[DFT (PBEsol)] TiW₃Al₂C₂ (P3m1, no. 156), molybdenum dopant on a tungsten site (Mo_W) (site 2 of 3), 1 out of 12: DOS within ~0.4 eV of E_F = 0.445 states/eV per atom
[DFT (r2SCAN)] Ru₂IrCo (P3m1, no. 156), gold dopant on a ruthenium site (Au_Ru) (site 2 of 6), 16.7% Au substitution: DOS within ~0.4 eV of E_F = 0.987 states/eV per atom, spin polarization near the Fermi level = -8.69 %, total spin moment per cell = 6.744 μ_B, maximum site-projected spin moment = 2.095 μ_B
[DFT (PBEsol)] BeGePAs (R3m, no. 160), neutral beryllium-on-germanium antisite (Be_Ge), supercell of 28 atoms: DOS within ~0.4 eV of E_F = 0.189 states/eV per atom
[PW91] LiMg₁₄Sn (Amm2, no. 38): DOS within ~0.4 eV of E_F = 0.404 states/eV per atom